We ran hybrid DFT (HSE06) on Tl3(CO3)F (space group P63/m) and found that its theoretical minimum direct band gap is 4.00 eV.

When delafossite YCuO2 (space group R-3m) is calculated with r2SCAN+rVV10, the V/N is 15.2 Å³/atom.

We ran DFT (r2SCAN) on CsPb7 (space group R-3m) and found that its net transport spin polarization along the majority-spin direction is 0.0 %, its ωp,min over all directions is 0.78 eV, its plasma frequency maximized over polarization directions is 3.94 eV, its resistivity scaling figure of merit ρ0 × λ is 29.4 10⁻¹⁶ Ω m², its ρλ figure of merit along the optimum axis is 20.5 10⁻¹⁶ Ω m² and its product of bulk resistivity and mean free path along the least favourable axis is 223.9 10⁻¹⁶ Ω m².

We ran DFT (r2SCAN) on K14Cd9Tl21 (space group P-62m) and found that its V/N is 34.1 Å³/atom.

We ran r2SCAN+D4 on MoO2Cl2 (space group Cc) and found that its lowest optic-mode frequency ω_opt,min is 55 cm-1, its highest Γ-point phonon frequency including LO–TO splitting is 978 cm-1 and its total hyperbolic bandwidth is 260 cm-1.

We ran HSE06 with spin-orbit coupling on Rb2Po2O5 (space group Pba2) and found that its bandgap calculated using HSE06 with SOC is 1.66 eV, its HSE06 spin splitting at the valence band maximum is 449 meV, its αR (VBM, HSE06) is 2.53 eV Å, its HSE06 VB-edge uniaxial spin fraction is 69 %, its HSE06-calculated overall uniaxial share of spin polarisation at the valence band edge is 69 % and its spin splitting at the bottom of the conduction band with the HSE06 hybrid functional is 335 meV.

When ThIr3B2 (space group P6/mmm) is calculated with DFT (r2SCAN), the ρ_calc is 16.49 g/cm³, the ΔE vs. competing phases is 15 meV/atom, the E_coh is 7.36 eV atom⁻¹ and the DOS(EF) is 0.30 per eV per atom.

We ran DFT (r2SCAN) on BaCd2Pb2 (space group I4/mmm) and found that its solar absorptance αs (flat surface) is 37 %, its −ε1/ε2 at 532 nm is 0.25, its R(532 nm) is 56 %, its visible light transmittance of a film 10 nm thick is 27 % and its reflectance contrast between polarisations at 532 nm is 4 points.

When Rb2Cd3InAs4 (space group Cm) is calculated with r2SCAN+rVV10, the magnetic moment is 0.00 μ_B/atom.

We ran r2SCAN+rVV10 on KAsF6 (space group P-3) and found that its magnetic moment is 0.00 μ_B/atom.

We ran DFT (PBE) on TiSi (space group P213) and found that its E_form is -0.49 eV atom⁻¹. As measured, TiSi (Pnma) has a formation enthalpy of -39.2 kcal/mol (298 K).

We ran DFT (r2SCAN) on YPd2Be3 (space group Cmmm) and found that its ρ_calc is 6.64 g/cm³, its ΔE vs. competing phases is 13 meV/atom and its DOS(EF) is 0.38 per eV per atom.

When BaZn3V2O8(OH)2 (space group R-3m) is calculated with at 0 K, the Pockels tensor, the largest component of the clamped Pockels tensor is 0.00 pm/V, the maximum clamped n³r/ε (ε along the applied field) is 0.00 pm/V and the clamped Pockels figure of merit n³r maximised over direction is 0.0 pm/V.

We ran DFT (r2SCAN) on PbGaBr3 (space group R3c) and found that its V/N is 36.6 Å³/atom.

When Ac2AgGa7 (space group P-4m2) is calculated with PBEsol with the coupling to phonons, the Sommerfeld coefficient is 6.64 mJ/(mol K²).

We ran hybrid DFT (HSE06) on AgCdBr3 (space group R3c) and found that its V/N is 28.2 Å³/atom.

When Mo4S8I (space group P2/m) is calculated with r2SCAN+rVV10, the magnetic moment is 0.00 μ_B/atom.

When 3R-MoTe2 (space group R3m) is calculated with r2SCAN+D4, the theoretical Kane energy at the minimum direct band gap is 1.42 eV.

We ran r2SCAN+D4 on Cu4SI2 (space group C2) and found that its electron DOS mass is 0.32 m₀, its minimum energy separation to the next conduction band for states near the CBM is 1.46 eV, its smallest principal value of the conduction-band effective mass tensor is 0.27 m₀, its m*e along the heaviest axis is 0.43 m₀, its energy separation to the next conduction band at the CBM is 1.50 eV and its valence-band DOS effective mass is 2.20 m₀.

When MgSO4 (space group I41/amd) is calculated with DFT (r2SCAN), the low-frequency dielectric constant is 9.6. As measured, MgSO4 (phase not stated) has a static permittivity of 8.2 (298 K).

When Ba3Au2F4 (space group I4/mmm) is calculated with r2SCAN+rVV10, the V/N is 22.6 Å³/atom.

When AlVO4 (space group P42/mmc) is calculated with DFT (r2SCAN), the ρ_calc is 3.73 g/cm³ and the E_coh is 6.09 eV atom⁻¹.

We ran r2SCAN+rVV10, from the optical spectrum on YNiTe4 (space group P4/nmm) and found that its plasma frequency of the conduction electrons is 4.82 eV.

When Li11Si6As5Te22 (space group C2) is calculated with hybrid DFT (HSE06), the theoretical minimum direct band gap is 1.56 eV.

We ran r2SCAN, of the electrons alone, at long wavelengths on LuZrF7 (space group P21) and found that its index of refraction (n) is 1.506 and its n_max − n_min is 0.012.

When LaCuGe2 (space group Cmcm) is calculated with DFT (r2SCAN), the ρ_calc is 7.17 g/cm³, the ΔE vs. competing phases is -18 meV/atom, the E_coh is 4.57 eV atom⁻¹ and the DOS(EF) is 0.27 per eV per atom.

We ran DD-r2SCANH with spin-orbit coupling on Sr4H4I3Br (space group P3m1) and found that its theoretical energy band gap is 4.34 eV.

When La4Pt2Au (space group I-42d) is calculated with DFT (PBEsol), the ωp,min over all directions is 1.72 eV, the plasma frequency maximized over polarization directions is 1.76 eV, the root-mean-square Fermi speed ⟨v_F²⟩^(1/2) is 1.55 10⁵ m/s, the resistivity scaling figure of merit ρ0 × λ is 27.7 10⁻¹⁶ Ω m², the ρλ figure of merit along the optimum axis is 27.5 10⁻¹⁶ Ω m² and the product of bulk resistivity and mean free path along the least favourable axis is 27.8 10⁻¹⁶ Ω m².

When Ti3RhB4 (space group Pmmm) is calculated with DFT (r2SCAN), the E_form is -1.03 eV atom⁻¹.

We ran DFT (r2SCAN) on SrCa2N2 (space group P-3m1) and found that its electronic dielectric permittivity εel (r2SCAN meta-GGA) is 5.50.

We ran r2SCAN+rVV10 on ScC2N3Te (space group Pmma) and found that its E_form is -0.23 eV atom⁻¹.

We ran r2SCAN+rVV10, averaged at 300 K on spinel CdSc2Se4 and found that its average effective mass of holes is 0.71 m₀.